| formula | symmetry | system | functional | theoretical band gap [eV] |
|---|---|---|---|---|
| Nb$_{2}$Co$_{2}$In(1 0 1) surface | P4/mbm | film 7.0 angstroms in thickness | HISS | 0.00 |
| FePt2Zn | P4/mmm | - | r²SCAN | 0.00 |